slab model of the orthorhombic Pca21 ZrO2 (111) surface (free-standing, 5 cation layers), P ∥ c, 1 × (O → 2 Cl) per face, 46 Å² cell; LDA on r2SCAN+rVV10 geometries (remark: not checked against measurements; includes the effect of the field from its faces' net charge; it may have no barrier to the lower form; only metastable); surface excess energy per unit area, averaged over the top and bottom surfaces and referenced to the crystal and free HCl and H2O at 0 K: 0.835 J/m2; E_rel w.r.t. bulk monoclinic P21/c, HCl(g) and H2O(g) at 0 K: 278.6 meV per cation; ΔE per O → 2 Cl exchange vs. the bare slab (HCl in, H2O out, negative if favorable): -1.996 eV
substrate-free Hf0.5Zr0.5O2 film 8 cation layers thick, cut parallel to the (112) plane of the tetragonal P42/nmc crystal, pristine surface, alternating planes of hafnium and zirconium, indexed using lattice parameters 3.6, 3.6 and 5.2 Å; LDA on r2SCAN+rVV10 geometries (remark: not checked against measurements; the film left that phase as it relaxed, and what it became depends on the search); surface excess energy per unit area relative to the parent crystal, averaged over both sides: 1.635 J/m2; total energy relative to the bulk m-phase (P21/c): 552.6 meV per cation; size of the vacuum-level shift from one face to the other: 0.00 eV
a free-standing (101) film of 8 cation layers cut from polar orthorhombic (Pca21) HfO2, polar axis c, with 1 HF taken up on each face per 36 Å² cell; PBEsol on r2SCAN+rVV10 geometries (remark: not checked against measurements; includes the effect of the field from its faces' net charge); surface excess energy per unit area relative to the parent crystal and gaseous HF at 0 K, averaged over both sides: 0.726 J/m2; energy with respect to the bulk monoclinic (P21/c) phase and isolated HF at 0 K: 266.2 meV per cation; total-energy change on adsorption per HF added to the pristine slab (negative if stabilizing): -2.825 eV